- In3TeSeS2 [P-1]: DFT (LDA) (remark: doubtful: it includes the strain energy of another functional's geometry) energy of mixing from In3Se2S2 and In3Te2S2 in the C2/m structure -0.092 meV/atom